Simulation summary

Formula  Case  Functional  Remark  Log10 of the desorption rate constant in s⁻¹ (200 °C)  Log10 of the desorption rate constant in s⁻¹ (300 °C)  Log10 of the desorption rate constant in s⁻¹ (400 °C)
Co/Si-terminated CoSi2(110) with adsorbed CoCl2  -  detailed balance with unit sticking on rev-vdW-DF2  this method missed its lab check on binding energies  -18.9  -12.5  -8.1
CH4/Mo(321)  -  detailed balance with unit sticking on r2SCAN+rVV10//rev-vdW-DF2  the same calculation in rev-vdW-DF2 missed its lab check on binding energies  10.6  11.1  11.4
Ir(acac)(CO)2 adsorbed on Si-terminated IrSi(011) (axes b < a < c)  acac: acetylacetonate  detailed balance with unit sticking on r2SCAN+rVV10//rev-vdW-DF2  the same calculation in rev-vdW-DF2 missed its lab check on binding energies  -16.3  -10.2  -5.9
AlH2(N(CH3)2) adsorbed on Al-terminated Al3Ti(110)  -  detailed balance with unit sticking on optB88-vdW//rev-vdW-DF2  the same calculation in rev-vdW-DF2 missed its lab check on binding energies; some starts fell apart, so it may be short-lived  -5.0  -1.1  1.7
Al(N(CH3)2)2(Me-amd) on Al/Sc-terminated Al3Sc(111)  Me-amd: N,N'-dimethylacetamidinate  detailed balance with unit sticking on rev-vdW-DF2  this method missed its lab check on binding energies  2.6  5.8  8.0
Al/Co-terminated CoAl(110) with adsorbed AlCl3  -  detailed balance with unit sticking on r2SCAN+rVV10//rev-vdW-DF2  the same calculation in rev-vdW-DF2 missed its lab check on binding energies; some starts fell apart, so it may be short-lived; the slab's lower magnetic state isn't used  -5.1  -1.5  1.1
CH3Cl adsorbate on the aluminum-terminated (001) face of θ-CuAl2  -  detailed balance with unit sticking on r2SCAN+rVV10//rev-vdW-DF2  the same calculation in rev-vdW-DF2 missed its lab check on binding energies  11.3  11.8  12.0
I(ads) on NiSi(111), Ni/Si-terminated  -  detailed balance with unit sticking on r2SCAN+rVV10//rev-vdW-DF2  the same calculation in rev-vdW-DF2 missed its lab check on binding energies  -16.6  -11.3  -7.6
adsorbed cyclo-CH(CH2CH3)CH2CH2CH2CH2CH2 on the (0001) surface of ruthenium  -  detailed balance with unit sticking on optB88-vdW//rev-vdW-DF2  the same calculation in rev-vdW-DF2 missed its lab check on binding energies  5.5  7.5  8.8
MoF5 adsorbed on Si-terminated t-MoSi2(112)  -  detailed balance with unit sticking on RPBE//rev-vdW-DF2  the same calculation in rev-vdW-DF2 missed its lab check on binding energies  0.6  3.7  5.8
N2/Ir(111)  -  detailed balance with unit sticking on r2SCAN+rVV10//rev-vdW-DF2  the same calculation in rev-vdW-DF2 missed its lab check on binding energies  8.0  9.3  10.1
adsorbed MoOBr3 on Si-terminated Mo3Si(110)  -  detailed balance with unit sticking on RPBE//rev-vdW-DF2  the same calculation in rev-vdW-DF2 missed its lab check on binding energies; some starts fell apart, so it may be short-lived  4.6  7.2  9.0
NH3/Rh(111)  -  detailed balance with unit sticking on RPBE//rev-vdW-DF2  the same calculation in rev-vdW-DF2 missed its lab check on binding energies  10.1  11.0  11.6
I(ads) on HfN(100), Hf/N-terminated  -  detailed balance with unit sticking on RPBE//rev-vdW-DF2  the same calculation in rev-vdW-DF2 missed its lab check on binding energies; the program warned about an electronic state  -21.5  -15.3  -11.0
HCN adsorbed on Si-terminated t-WSi2(112)  -  detailed balance with unit sticking on optB88-vdW//rev-vdW-DF2  the same calculation in rev-vdW-DF2 missed its lab check on binding energies; the surface itself rearranges  1.8  4.5  6.4
adsorbed SiBr3N(CH3)2 on Si-terminated Mo5Si3(110)  -  detailed balance with unit sticking on rev-vdW-DF2  this method missed its lab check on binding energies  11.7  12.8  13.5
Al/Ni-terminated NiAl(110) with adsorbed CO  -  detailed balance with unit sticking on rev-vdW-DF2  this method missed its lab check on binding energies  2.6  4.9  6.4
HCHO adsorbed on Al-terminated Al3Ta(110)  -  detailed balance with unit sticking on rev-vdW-DF2  this method missed its lab check on binding energies  1.0  3.8  5.8
adsorbed SiH3I on Si-terminated NiSi2(111)  -  detailed balance with unit sticking on r2SCAN+rVV10//rev-vdW-DF2  the same calculation in rev-vdW-DF2 missed its lab check on binding energies  12.0  12.5  12.9
NH3/Pt(111)  -  detailed balance with unit sticking on rev-vdW-DF2  this method missed its lab check on binding energies  3.8  5.8  7.1
SiH3CH2CHCH2 adsorbed on Si-terminated PtSi(011) (axes b < a < c)  -  detailed balance with unit sticking on r2SCAN+rVV10//rev-vdW-DF2  the same calculation in rev-vdW-DF2 missed its lab check on binding energies  -2.6  1.0  3.5
SiBr3CH3/W(110)  -  detailed balance with unit sticking on optB88-vdW//rev-vdW-DF2  the same calculation in rev-vdW-DF2 missed its lab check on binding energies  7.1  8.7  9.8
CH3/Ni(111)  -  detailed balance with unit sticking on r2SCAN+rVV10//rev-vdW-DF2  the same calculation in rev-vdW-DF2 missed its lab check on binding energies  -5.6  -1.8  0.9
CH2CO/Co(0001)  -  detailed balance with unit sticking on rev-vdW-DF2  this method missed its lab check on binding energies  2.6  5.2  7.0
Al(C2H5)2(EtCp) adsorbed on Al-terminated RuAl(100)  -  detailed balance with unit sticking on rev-vdW-DF2  this method missed its lab check on binding energies  1.2  4.5  6.8
adsorbed (CH3)3CNH2 species on the N-terminated (10-11) facet of ε-phase TaN  -  detailed balance with unit sticking on rev-vdW-DF2  this method missed its lab check on binding energies  -2.6  0.8  3.2
N/Ti-terminated TiN(100) with adsorbed HN(CH3)2  -  detailed balance with unit sticking on rev-vdW-DF2  this method missed its lab check on binding energies  6.9  8.6  9.7
Al/Rh-terminated RhAl(110) with adsorbed Al(CH3)2Cl  -  detailed balance with unit sticking on optB88-vdW//rev-vdW-DF2  the same calculation in rev-vdW-DF2 missed its lab check on binding energies  2.2  5.0  6.8
Si-terminated TiSi(210) (lattice constants b < c < a) with adsorbed Si3H8  -  detailed balance with unit sticking on RPBE//rev-vdW-DF2  the same calculation in rev-vdW-DF2 missed its lab check on binding energies; an adsorbate has partly split  10.1  11.8  12.9
SiI(CH3)3/Cu(111)  -  detailed balance with unit sticking on optB88-vdW//rev-vdW-DF2  the same calculation in rev-vdW-DF2 missed its lab check on binding energies  8.4  9.7  10.6
C2H4/RuSi(110) (CsCl-type, Ru/Si-terminated)  -  detailed balance with unit sticking on r2SCAN+rVV10//rev-vdW-DF2  the same calculation in rev-vdW-DF2 missed its lab check on binding energies  5.6  7.4  8.7
AlCl3 adsorbed on Al-terminated γ-TiAl(110)  -  detailed balance with unit sticking on optB88-vdW//rev-vdW-DF2  the same calculation in rev-vdW-DF2 missed its lab check on binding energies  -4.1  -0.5  1.9